{"compound": "Ru", "space_group": "Fm-3m", "system": "As on Ru's site at the intrinsic stacking fault on (111)", "method": "RPBE on rescaled r2SCAN geometries (VASP)", "remark": "not checked against measurements; the reference site may not be converged", "ΔE_seg (site adjacent to the fault plane, nearest position, negative = segregation favored) [eV]": 0.491, "minimum segregation energy among sites near the fault, negative if attractive [eV]": -0.030}
{"compound": "Cu", "space_group": "Fm-3m", "system": "Se substituting for Cu at the unstable stacking fault for 1/6[11-2] slip on (111)", "method": "RPBE on r2SCAN geometries", "remark": "not checked against measurements", "ΔE_seg (site adjacent to the fault plane, nearest position, negative = segregation favored) [eV]": -0.154}
{"compound": "SiC", "space_group": "P6_3mc", "system": "Li_i at the (0001) quadruple Shockley-type stacking fault (4,4), 4H stacking, Zhdanov indices ordered towards the Si face, total charge +1 e", "method": "HSE06 on r2SCAN geometries (VASP)", "remark": "not checked against measurements; uncertain by about 0.01 eV from the potential step across the fault", "ΔE_seg (most stable site in or adjacent to the polar fault vs. the side where the guest is lower in energy, < 0 if bound) [eV]": 0.065}
{"compound": "InAs", "space_group": "F-43m", "system": "Se on As's site at the coherent twin boundary on (111), a rotation twin, charge +1", "method": "PBEsol on r2SCAN geometries", "remark": "not checked against measurements", "dopant segregation energy at the site closest to the fault plane, taken from the side of the polar fault with the lower dopant energy, negative values meaning segregation is favored [eV]": -0.016}
{"compound": "TiN", "space_group": "Fm-3m", "system": "Hf dopant at an Ti lattice site, cation-plane coherent TB on (111),", "method": "RPBE on r2SCAN geometries", "remark": "not checked against measurements", "ΔE_seg (site adjacent to the fault plane, nearest position, negative = segregation favored) [eV]": -0.212}
{"compound": "Si", "space_group": "Fd-3m", "system": "indium at a substitutional silicon site at the extrinsic stacking fault on the (111) plane, defect charge of -1", "method": "HSE06 on r2SCAN geometries (VASP)", "remark": "not checked against measurements", "ΔE_seg (site adjacent to the fault plane, nearest position, negative = segregation favored) [eV]": -0.028, "minimum segregation energy among sites near the fault, negative if attractive [eV]": -0.069}
{"compound": "Mo", "space_group": "Im-3m", "system": "Cu substituting for Mo at the unstable stacking fault for 1/2[1-11] slip on (110)", "method": "PBEsol on r2SCAN geometries", "remark": "not checked against measurements", "ΔE_seg (site adjacent to the fault plane, nearest position, negative = segregation favored) [eV]": -0.678}
{"compound": "F in place of one Si atom 0.6 Å below the Co/Si-terminated CoSi(100) surface", "system": "F relaxes off the site", "method": "r2SCAN+rVV10 on rescaled rev-vdW-DF2 geometries", "remark": "the same calculation in rev-vdW-DF2 missed its lab check on pure metals; the slab may have a lower magnetic state; metastable, as the impurity lies lower away from the site", "segregation energy relative to the equivalent site 4.4 Å below the surface (negative if this site is favored) [eV]": -2.70}
{"compound": "GaP", "space_group": "F-43m", "system": "Sb on P's site at the antiphase boundary on (110), after sliding sideways from the ideal structure, charge 0", "method": "HSE06 on r2SCAN geometries (VASP)", "remark": "not checked against measurements; the reference site may not be converged", "ΔE_seg (site adjacent to the fault plane, nearest position, negative = segregation favored) [eV]": -0.187}
{"compound": "C in place of one Ta atom 1.2 Å below the Si-terminated TaSi2(10-12) surface", "system": "C relaxes off the site", "method": "rev-vdW-DF2", "remark": "this method missed its lab check on pure metals; metastable, as the impurity lies lower away from the site; reference state: a host atom moved far off its site; reference state: metastable, as the impurity lies lower away from the site", "segregation energy relative to the equivalent site 4.2 Å below the surface (negative if this site is favored) [eV]": -1.76}
{"compound": "Ni-terminated δ-Ni2Si(100) with Hf substituted for one Si atom 0.6 Å below the surface", "system": "lattice parameters b < a < c", "method": "RPBE on rescaled rev-vdW-DF2 geometries", "remark": "the same calculation in rev-vdW-DF2 missed its lab check on pure metals; reference state: metastable, as a structure with a displaced host atom lies lower", "segregation energy relative to the equivalent site 3.5 Å below the surface (negative if this site is favored) [eV]": 0.01}
{"compound": "GaN", "space_group": "P6_3mc", "system": "boron at a substitutional gallium site at the extrinsic stacking fault on the (0001) plane, defect charge of 0", "method": "HSE06 on r2SCAN geometries", "remark": "not checked against measurements", "ΔE_seg (site adjacent to the fault plane, nearest position, negative = segregation favored) [eV]": -0.002, "minimum segregation energy among sites near the fault, negative if attractive [eV]": -0.012}
{"compound": "Pt", "space_group": "Fm-3m", "system": "Si substituting for Pt at the unstable stacking fault for 1/6[11-2] slip on (111)", "method": "PBEsol on r2SCAN geometries", "remark": "not checked against measurements", "ΔE_seg (site adjacent to the fault plane, nearest position, negative = segregation favored) [eV]": 0.090}
{"compound": "InN", "space_group": "P6_3mc", "system": "Bi substituting for N at an IDB*-type inversion domain boundary on (10-10), defect charge of 0", "method": "HSE06 on r2SCAN geometries", "remark": "not checked against measurements", "ΔE_seg (site adjacent to the fault plane, nearest position, negative = segregation favored) [eV]": 0.159, "minimum segregation energy among sites near the fault, negative if attractive [eV]": -0.032}
{"compound": "IrSi(011) slab with one Ge atom substituted at the Ir site 0.8 Å below its Si-terminated surface", "system": "b < a < c setting, Ge relaxes off-site", "method": "rev-vdW-DF2", "remark": "this method missed its lab check on pure metals; metastable, as the impurity lies lower away from the site; reference state: a whole plane shifted sideways, so it may depend on the slab's size", "segregation energy relative to the equivalent site 3.5 Å below the surface (negative if this site is favored) [eV]": -1.17}
{"compound": "Au", "space_group": "Fm-3m", "system": "Sc on Au's site at the intrinsic stacking fault on (111)", "method": "PBEsol on rescaled r2SCAN geometries (VASP)", "remark": "not checked against measurements", "ΔE_seg (site adjacent to the fault plane, nearest position, negative = segregation favored) [eV]": 0.015, "minimum segregation energy among sites near the fault, negative if attractive [eV]": -0.008}
{"compound": "AlN", "space_group": "P6_3mc", "system": "Si_Al at the (0001) I1 stacking fault, defect charge of +1", "method": "HSE06 on r2SCAN geometries", "remark": "not checked against measurements", "dopant segregation energy at the site closest to the fault plane, taken from the side of the polar fault with the lower dopant energy, negative values meaning segregation is favored [eV]": 0.066, "minimum segregation energy over sites near the planar fault, for the side of the polar fault on which the defect has the lower energy, negative if bound to the fault [eV]": 0.004}
{"compound": "substitutional Ru at the Al site 2.1 Å below the Al/Co-terminated CoAl(110) surface", "method": "r2SCAN+rVV10 on rescaled rev-vdW-DF2 geometries", "remark": "the same calculation in rev-vdW-DF2 missed its lab check on pure metals; the slab may have a lower magnetic state; magnetic, but relaxed without spin; reference state: magnetic, but relaxed without spin", "segregation energy relative to the equivalent site 4.1 Å below the surface (negative if this site is favored) [eV]": -0.50}
{"compound": "ZnO", "space_group": "P6_3mc", "system": "In replacing Zn at the I_2 fault, (0001) plane,, defect charge of +1", "method": "HSE06 on r2SCAN geometries", "remark": "not checked against measurements", "dopant segregation energy at the site closest to the fault plane, taken from the side of the polar fault with the lower dopant energy, negative values meaning segregation is favored [eV]": 0.109, "minimum segregation energy over sites near the planar fault, for the side of the polar fault on which the defect has the lower energy, negative if bound to the fault [eV]": -0.010}
{"compound": "Nb in place of one Ti atom 1.8 Å below the Si-terminated C54-TiSi2(111) surface", "system": "axes a < b < c", "method": "BEEF-vdW on rescaled rev-vdW-DF2 geometries", "remark": "the same calculation in rev-vdW-DF2 missed its lab check on pure metals; the clean surface is partly reconstructed; reference state: run without spin, though it may be magnetic", "segregation energy relative to the equivalent site 4.7 Å below the surface (negative if this site is favored) [eV]": 0.09}
{"compound": "AlSb", "space_group": "F-43m", "system": "Ge on Al's site at the intrinsic stacking fault on (111), charge +1", "method": "HSE06 on r2SCAN geometries (VASP)", "remark": "not checked against measurements; uncertain by about 0.005 eV from the potential step across the fault", "dopant segregation energy at the site closest to the fault plane, taken from the side of the polar fault with the lower dopant energy, negative values meaning segregation is favored [eV]": 0.012, "minimum segregation energy over sites near the planar fault, for the side of the polar fault on which the defect has the lower energy, negative if bound to the fault [eV]": 0.006}
{"compound": "GaSb", "space_group": "F-43m", "system": "C_Ga at the (111) intrinsic stacking fault, defect charge of +1", "method": "r²SCAN", "remark": "not checked against measurements", "dopant segregation energy at the site closest to the fault plane, taken from the side of the polar fault with the lower dopant energy, negative values meaning segregation is favored [eV]": 0.009, "minimum segregation energy over sites near the planar fault, for the side of the polar fault on which the defect has the lower energy, negative if bound to the fault [eV]": -0.006}
{"compound": "Nb", "space_group": "Im-3m", "system": "Ir on Nb's site at the top of the slip by 1/2[1-11] on (110)", "method": "PBEsol on r2SCAN geometries", "remark": "not checked against measurements", "ΔE_seg (site adjacent to the fault plane, nearest position, negative = segregation favored) [eV]": 0.355, "minimum segregation energy among sites near the fault, negative if attractive [eV]": 0.031}
{"compound": "Sc-terminated ScSi(010) with one Sc atom in the surface plane replaced by Ru", "system": "axes c < a < b", "method": "rev-vdW-DF2", "remark": "this method missed its lab check on pure metals; reference state: run without spin, though it may be magnetic", "segregation energy relative to the equivalent site 4.8 Å below the surface (negative if this site is favored) [eV]": -0.41}
{"compound": "BN", "space_group": "F-43m", "system": "Mn substituting for B at the (111) coherent twin boundary, twinned by rotation, not reflection, net charge -1", "method": "r²SCAN", "remark": "not checked against measurements", "dopant segregation energy at the site closest to the fault plane, taken from the side of the polar fault with the lower dopant energy, negative values meaning segregation is favored [eV]": -0.112, "minimum segregation energy over sites near the planar fault, for the side of the polar fault on which the defect has the lower energy, negative if bound to the fault [eV]": -0.169}
{"compound": "Ti", "space_group": "P6_3/mmc", "system": "hydrogen interstitial at the I_2 intrinsic stacking fault on the (0001) plane", "method": "PBEsol on r2SCAN geometries", "remark": "not checked against measurements", "segregation energy for the most stable site in the planar fault, with negative values meaning binding [eV]": -0.255}
{"compound": "NbSi2(10-12) slab with one As atom substituted at the Nb site 0.7 Å below its Si-terminated surface", "system": "off-site relaxation of As", "method": "rev-vdW-DF2", "remark": "this method missed its lab check on pure metals; reference state: metastable, as a structure with a displaced host atom lies lower", "segregation energy relative to the equivalent site 4.1 Å below the surface (negative if this site is favored) [eV]": -2.57}
{"compound": "Al3Sc", "space_group": "Pm-3m", "system": "Hf substituting for Sc at the (111) coherent twin boundary", "method": "PBEsol on r2SCAN geometries", "remark": "not checked against measurements; the reference site may not be converged", "ΔE_seg (site adjacent to the fault plane, nearest position, negative = segregation favored) [eV]": 0.059, "minimum segregation energy among sites near the fault, negative if attractive [eV]": 0.041}
{"compound": "RuAl", "space_group": "Pm-3m", "system": "copper on an aluminum site at an antiphase domain boundary lying on (110), displacement vector 1/2[1-11], after lateral displacement from the ideal structure", "method": "PBEsol on r2SCAN geometries", "remark": "not checked against measurements", "ΔE_seg (site adjacent to the fault plane, nearest position, negative = segregation favored) [eV]": -0.342}
{"compound": "W", "space_group": "Im-3m", "system": "Mo on W's site at the top of the slip by 1/2[1-11] on (110)", "method": "RPBE on r2SCAN geometries", "remark": "not checked against measurements", "ΔE_seg (site adjacent to the fault plane, nearest position, negative = segregation favored) [eV]": -0.038}
{"compound": "Ge", "space_group": "P63/mmc", "system": "Se on Ge's site at the I3 (T2) stacking fault on (0001), charge 0", "method": "r2SCAN (VASP)", "remark": "not checked against measurements", "ΔE_seg (site adjacent to the fault plane, nearest position, negative = segregation favored) [eV]": 0.119, "minimum segregation energy among sites near the fault, negative if attractive [eV]": 0.052, "Δγ per 1% of sites (dilute random solution estimate) [mJ/m²]": 8.0}